| compound | space group | functional | result |
|---|---|---|---|
| rhombohedral Zr3B4C | R-3m, #166 | PBEsol, quasi-harmonic to first order | average linear thermal expansion coefficient at 300 K (PBEsol) 4.9 ×10⁻⁶ K⁻¹; average linear thermal expansion coefficient from 300 to 1000 K calculated with PBEsol 6.5 ×10⁻⁶ K⁻¹; average Grüneisen parameter at 300 K (PBEsol) 1.38; PBEsol thermal pressure coefficient at 300 K 3.52 MPa/K |
| orthorhombic MgPdGa | Pnma, #62 | PBEsol, quasi-harmonic to first order | average linear thermal expansion coefficient at 300 K (PBEsol) 17.2 ×10⁻⁶ K⁻¹; average linear thermal expansion coefficient from 300 to 1000 K calculated with PBEsol 18.0 ×10⁻⁶ K⁻¹; average Grüneisen parameter at 300 K (PBEsol) 1.84; PBEsol thermal pressure coefficient at 300 K 4.45 MPa/K |
| ZrNbC2 | R-3m | PBEsol, quasi-harmonic to first order | average linear thermal expansion coefficient at 300 K (PBEsol) 5.6 ×10⁻⁶ K⁻¹; average linear thermal expansion coefficient from 300 to 1000 K calculated with PBEsol 6.8 ×10⁻⁶ K⁻¹; average Grüneisen parameter at 300 K (PBEsol) 1.75 |
| MgPd5As | P4/mmm | PBEsol, quasi-harmonic to first order | average linear thermal expansion coefficient at 300 K (PBEsol) 11.0 ×10⁻⁶ K⁻¹; average linear thermal expansion coefficient from 300 to 1000 K calculated with PBEsol 11.5 ×10⁻⁶ K⁻¹; average Grüneisen parameter at 300 K (PBEsol) 2.01; PBEsol thermal pressure coefficient at 300 K 5.12 MPa/K |
| tetragonal LuIr2BeB | I4mm, #107 | PBEsol, quasi-harmonic to first order | average linear thermal expansion coefficient at 300 K (PBEsol) 7.6 ×10⁻⁶ K⁻¹; average linear thermal expansion coefficient from 300 to 1000 K calculated with PBEsol 8.2 ×10⁻⁶ K⁻¹; average Grüneisen parameter at 300 K (PBEsol) 1.36; PBEsol thermal pressure coefficient at 300 K 3.51 MPa/K |
| ThVB4 | Cmmm | PBEsol, quasi-harmonic to first order | average linear thermal expansion coefficient at 300 K (PBEsol) 5.0 ×10⁻⁶ K⁻¹; average linear thermal expansion coefficient from 300 to 1000 K calculated with PBEsol 6.6 ×10⁻⁶ K⁻¹; average Grüneisen parameter at 300 K (PBEsol) 1.27; PBEsol thermal pressure coefficient at 300 K 3.30 MPa/K |
| tetragonal Tm4RhHg3 | P4/mmm, #123 | PBEsol, quasi-harmonic to first order | average linear thermal expansion coefficient at 300 K (PBEsol) 15.8 ×10⁻⁶ K⁻¹; average linear thermal expansion coefficient from 300 to 1000 K calculated with PBEsol 16.0 ×10⁻⁶ K⁻¹; average Grüneisen parameter at 300 K (PBEsol) 2.28; PBEsol thermal pressure coefficient at 300 K 4.27 MPa/K |
| rock salt zirconium monoboride | Fm-3m, #225 | PBEsol, quasi-harmonic to first order | average linear thermal expansion coefficient at 300 K (PBEsol) 5.8 ×10⁻⁶ K⁻¹; average linear thermal expansion coefficient from 300 to 1000 K calculated with PBEsol 6.8 ×10⁻⁶ K⁻¹; average Grüneisen parameter at 300 K (PBEsol) 1.21; PBEsol thermal pressure coefficient at 300 K 2.88 MPa/K |